Calculated properties

## Sc-doped antipolar orthorhombic Pbca HfO₂ with 6.25% Sc on the cation sites and 1.56% charge-compensating O vacancies on the O sites, clamped to the polar phase's (001) plane at 0% biaxial strain, in its own lowest orientation, one quasi-random Hf30Sc2O63 cell
r²SCAN+rVV10 results
remark: not checked against measurements
shortest edge of the pseudocubic cell: 5.019 Å
middle edge of the pseudocubic cell: 5.048 Å
longest edge of the pseudocubic cell: 5.224 Å

## nickel monosilicide (Pnma), added Fe atom, having taken the site of one Ni, which it pushed off
RPBE on r²SCAN geometries results
magnetic moment of Fe: 0.25 μB

## interstitial In in amorphous LaAlO₃, charge +3, mean over cells
PBEsol on r²SCAN geometries results
remark: not checked against measurements; a learned potential made the glass; a lower path may be missing
barrier to migrate 10 Å from its lowest site: 3.02 eV

## HfSiO4 (I41/amd), Si on Hf's site next to a vacancy of O, charge 0, atom: Hf with 7 O at 2.10 to 2.30 Å, 2.2 Å from the defect
HSE06 ΔSCF on r²SCAN geometries results
remark: such values missed their lab check, which had only other elements; the frozen core may make Hf's shifts 10 to 20% too large
core-level Hf 4f binding-energy shift (relative to the perfect crystal): -0.43 eV

## ZnO (P63mc) with P on 6.25% of the Zn sites (2.6×10²¹ cm⁻³), periodic array of neutral dopants, at the undoped r2SCAN lattice, site symmetry m, no spin-orbit coupling
r2SCAN results
remark: the same calculation in HSE06 missed its lab check
optical effective mass of the electrons: 0.667 m_e
unscreened plasma energy: 2.34 eV

## low quartz (silica), Zr dopant on a Si site paired with an Al dopant on a Si site, charge 0, spin 1/2, about C1 symmetry, nucleus: O with 1 Si at 1.61 Å and 1 Al at 1.73 Å, 2.39 Å from the atom with the most spin
r²SCAN on HSE06 geometries results
remark: HSE06, which gave the structure, may spread the hole too far
quadrupole coupling eQVzz/h of ¹⁷O: 3.62 MHz
net spin on the atom (in its Voronoi cell): 0.265 electrons

## Re at the coincidence interface of Ru(0001) with bcc Ta(110), one solute atom per 0.76 nm², matched at 6:5 surface cells, rotated by 19.5°, Ta strained by 0.2% and -1.8%
r2SCAN results
remark: not checked against measurements; an idealized interface, with no sites tried inside the Ta
segregation energy from a substitutional site in bulk Ru (negative if bound) (most stable site): -0.05 eV

## bixbyite yttrium oxide, N dopant on an O site paired with an Al dopant on an Y site, charge +2, C1 symmetry, local vibrational mode: the 2nd highest of 5, shared by the defect's Al and N
RPBE at r²SCAN's lattice results
remark: its lab check passed, but had no case like this
harmonic wavenumber: 706 cm-1

## Ga diffusion in bulk hcp Ru
r2SCAN results
remark: this method missed its lab check
energy of the substitutional Ga above the most stable state of Ga there: 0.00 eV
energy of the pair of substitutional Ga and a vacancy on Ru sites above the most stable state of Ga there: 2.50 eV

## m-zirconia, Hf dopant on a Zr site paired with a F dopant on an O site, charge 0, spin 1/2, on the O site with 3 Zr at a mean 2.09 Å, about C1 symmetry, nucleus: O with 4 Zr at 2.16 to 2.26 Å, 4.0 Å from the atom with the most spin
DD-PBE0 on HSE06 geometries results
isotropic ¹⁷O hyperfine coupling a: -0.57 MHz
axial ¹⁷O hyperfine coupling b (A∥ = a + 2b): -2.51 MHz
quadrupole coupling eQVzz/h of ¹⁷O: -0.60 MHz
net spin on the atom (in its Voronoi cell): 0.027 electrons

## titanium monosilicide(100) surface (Pnma), FeB-type structure, axes b < c < a, 19.5 Å slab, with a stepped cut in a cell of 4.99 × 7.26 Å, on one of the slab's two faces, for the Ti atom 0.90 Å below the outermost atom
r2SCAN results
remark: r2SCAN probably overstates the clean faces' magnetism
Bader charge: 1.28 e
shortest Ti-Si distance: 2.522 Å
atomic magnetic moment: 0.40 μB

## OsAl (Pm3̄m), Au diffusing by the vacancy mechanism, on Al's site, paired with a vacancy of Al
r2SCAN results
remark: in the lowest pair an atom of Os has filled the Al vacancy and left its own site empty
Bader charge of Au (in the lowest state): -0.63 e
magnetic moment of Au (in the lowest state): 0 μB
relaxation volume (in the lowest state): 2.6 Å³
shortest Au-Os distance (in the lowest state): 2.62 Å
shortest Au-Al distance (in the lowest state): 2.81 Å

## Si at the Ge site of monolayer GeSe in its puckered, phosphorene-type phase (free-standing)
HSE06 results
remark: such sites, shapes and spins missed their lab check
net spin moment (charge +2): 0.0 μB
distance from the Si atom to its nearest neighbour, Se (charge +2): 2.28 Å
Bader charge of the Si atom (charge +2): 2.15 e
net spin moment (charge +1): 1 μB
distance from the Si atom to its nearest neighbour, Se (charge +1): 2.30 Å
Bader charge of the Si atom (charge +1): 1.52 e

## HF attack on a Ge(SiH₃)(OH)F-SiH₃ cluster representing SiGe with Ge–Si bond rupture in aqueous medium, 3 further explicit waters, etchant at 1 mol/L, associative path
PBE0-D3(BJ)/SMD//B3LYP-D4 results
remark: this method missed its lab check; in ωB97M-V/SMD it lies below a neighboring minimum, so is no barrier from that side
Gibbs energy of the first transition state relative to the separated reactants (Ge-F forms and H transfer, 25 °C): 29.1 kJ/mol

## clean GaN(101̄0), reaction NH3 → NH2* + H* (dissociative adsorption), 0.99 nm² cell
r²SCAN+rVV10 results
Bader charge of the reacting Ga atom at the transition state: 1.68 e
Bader charge of the reacting H atom at the transition state: 0.51 e

## the aqueous cleavage of the Si-O bond of Si(OH)F2-OSiH3 (a cluster model of SiO2) by water, no further explicit waters, etchant at 1 mol/L, associative path
LC-ωPBE-D3(BJ)/SMD//B3LYP-D4 results
remark: this method missed its lab check; the change with temperature is unreliable
log10 of the Eyring rate per bond in s⁻¹ (80 °C, in pure water): -5.5
log10 of the Eyring rate per bond in s⁻¹ (160 °C, in pure water): -3.1

## amorphous oxide with a metal composition of In:Ga:Zn = 1:3:6, Zn atom (bonded to 4 O; 3.43 Å from the defect) at interstitial H (charge +1; as a hydroxyl; nearest metals Ga at 2.4 Å, Ga at 2.5 Å, Zn at 2.6 Å, Zn at 2.7 Å and Ga at 2.9 Å)
HSE06 on r²SCAN geometries results
remark: such values missed their lab check; a learned potential made the glass
quadrupole coupling C_Q of ⁶⁷Zn: -15.6 MHz

## cubic boron arsenide, H interstitial defect, net spin 1 μB at charge 0 and 0 μB at charge -1, in a metastable form at charge -1
r2SCAN results
remark: such values missed their lab check
relaxation energy (charge 0, from the geometry of charge -1): 0.14 eV
Huang Rhys factor (charge 0, from the geometry of charge -1): 5.8
effective phonon energy (charge 0, along the 0/-1 configuration coordinate): 24 meV
relaxation energy (charge -1, from the geometry of charge 0): 0.10 eV
Huang Rhys factor (charge -1, from the geometry of charge 0): 5.4
effective phonon energy (charge -1, along the 0/-1 configuration coordinate): 19 meV

## isolated Bi adatom on Mo(100)
PBEsol results
distance to the nearest Mo atom (at the easiest hop's saddle): 2.76 Å
height above the clean surface's outermost atom (at the easiest hop's saddle): 2.19 Å
Bader charge (at the easiest hop's saddle): -0.30 e
magnitude of its Hirshfeld spin moment (at the easiest hop's saddle): 0.00 μB

## bare m-HfO₂(001) surface, N atom (bonded to N and O) of intact adsorbed N2O, coverage 0.95 per nm²
PBEsol ΔSCF on r²SCAN+rVV10 geometries results
remark: its lab check passed, but had no case like this; the surface is metastable, as it has a lower form; less sure, as electrons probably drifted into a level that the hole pulls down
core-level N 1s binding energy (from the vacuum level of the adsorbate-free surface, calibrated to one measured line): 407.00 eV

## amorphous oxide with a metal composition of In:Ga:Zn = 5:1:6, O atom (bonded to 1 In and 3 Zn at 1.91 to 2.05 Å), defect-free, quenched sample 7
HSE06 on r²SCAN geometries results
remark: such values missed their lab check; a learned potential made the glass
quadrupole coupling C_Q of ¹⁷O: -3.16 MHz

## polar orthorhombic (Pca21) HfO₂ with Y on 12.5% of the cation sites and W on 6.25% of the cation sites, stress-free, one quasi-random Hf26Y4W2O64 cell
r²SCAN+rVV10 results
remark: not checked against measurements
calculated band gap (counting any defect levels): 2.7 eV

## indium zinc oxide (amorphous, 1 In per 2 Zn), O atom (bonded to 2 In and 1 Zn at 2.02 to 2.20 Å), defect-free, quenched sample 7
HSE06 on r²SCAN geometries results
remark: such values missed their lab check; a learned potential made the glass
quadrupole coupling C_Q of ¹⁷O: 3.59 MHz

## Si(110), with one H on each top Si atom, etch step (*Si)(*SiH)SiH2 + H(g) → (*Si)SiH3 + *SiH• (H• breaking the Si-Si chain bond; once the site has reacted with 1 H2), 1.25 nm² cell
r²SCAN+rVV10 results
zero-point correction to the reaction energy (from the separated reactants to the product): 0.18 eV